DFT results

BEEF-vdW run on CdZn3TeSe3 (Pm) finished: frequency of the lowest Γ-point optical mode (negative values denote imaginary frequencies) = 41.70 1/cm
PBEsol run on tetragonal Ca3W2As6 (I4/mmm, #139) finished: atomic volume = 24.0 Å3/atom
PBEsol run on monoclinic Sr3MoO6 (C2/m, #12) finished: incompressibility = 112 GPa
vdW-DF-cx run on tetragonal TlNaCdSnS4 (I-4, #82) (remark: doubtful: it relaxed to a cell whose proportions differ from the given one's by over 8%; without LO-TO splitting) finished: highest Γ-point phonon frequency = 340 1/cm
PET-MAD-S 1.6+D3(BJ) (machine-learned potential) run on tetragonal TiSnS4 (I-4, #82) finished: atomic volume = 25.7 Å3/atom
r2SCAN+rVV10 run on orthorhombic FeNi5 (Cmmm, #65), at the lattice parameters of PdNi5 finished: density of electronic states g(E) within roughly 0.2 eV on either side of the Fermi level = 0.701 states/eV per atom, DOS spin polarization near EF = -55.89 %, max. atomic spin moment ms = 3.222 Bohr magnetons
PBEsol run on tetragonal CsPbBr3 (I4/mcm, #140), +1.6% biaxial strain in (110), no Poisson relaxation finished: mean electronic dielectric constant ε∞ = 4.524, static refractive index n(0) averaged over directions = 2.127
HSE06 run on tetragonal AgCuCdSnS4 (I-4, #82) finished: theoretical band-gap energy = 1.28 eV
r2SCAN+D3(BJ)-ATM run on monoclinic SrAlSiO4F (C2/c, #15) finished: conduction-band effective mass = 0.45 m₀
LDA run on Zn2SnSiAs4 (I-4) (remark: doubtful: it includes the strain energy of another functional's geometry) finished: ΔHf = -0.15 eV atom⁻¹
PBEsol+D3(BJ) run on cubic Ba2CaSeO6 (Fm-3m, #225) finished: atomic volume = 13.4 Å3/atom
SevenNet-l3i5 (machine-learned potential) run on trigonal SrCa2Sb2 (P-3m1, #164) finished: atomic volume = 36.5 Å3/atom
r2SCAN run on rhombohedral CdAlSbTe (R3m, #160) finished: theoretical Eg^dir = 1.431 eV
r2SCAN run on tetragonal MgNi (P4/mmm, #123) finished: atomic volume = 13.7 Å3/atom
AM05 run on tetragonal PtNi4 (I4/m, #87) finished: density of electronic states g(E) within roughly 0.4 eV on either side of the Fermi level = 1.524 states/eV per atom, DOS spin polarization near EF = -57.41 %, max. atomic spin moment ms = 0.659 Bohr magnetons
PBEsol run on YAlF6 (Fm-3m), -3% biaxial strain in the (001) plane finished: theoretical Eg^dir = 7.564 eV
HSE06 run on cubic LiCu3 (Pm-3m, #221), +2.4% shear deformation between [110] and [001] (remark: without LO-TO splitting) finished: highest Γ-point phonon frequency = 403 1/cm
PBEsol run on rhombohedral NiPbF6 (R-3, #148) finished: total magnetic moment per atom = 0.25 μB per atom
MACE-MPA-0 (machine-learned potential) run on SmGaSe2 (Pm) finished: atomic volume = 23.8 Å3/atom
PBEsol run on orthorhombic Fe3Ni3Ga2 (Fmmm, #69) (remark: doubtful: it relaxed to a cell whose proportions differ from the given one's by over 8%) finished: ΔHf = -0.19 eV atom⁻¹
PBEsol run on tetragonal ZrAgGa5 (P4/mmm, #123) finished: frequency of the lowest Γ-point optical mode (negative values denote imaginary frequencies) = 44.09 1/cm
evGW@r2SCAN run on orthorhombic BaSr5Si2O10 (Fmm2, #42), -3.6% (001) biaxial strain finished: theoretical Eg^dir = 6.179 eV
PBEsol run on monoclinic SrLaO4 (Cm, #8), +2.25% (100) biaxial strain (remark: doubtful: the average over energy may be far from the value at the Fermi level itself, and can even change the other way) finished: density of electronic states g(E) within roughly 0.2 eV on either side of the Fermi level = 1.089 states/eV per atom
EAM (force field) run on tetragonal Ag2AuCu (P4/mmm, #123) finished: atomic volume = 15.8 Å3/atom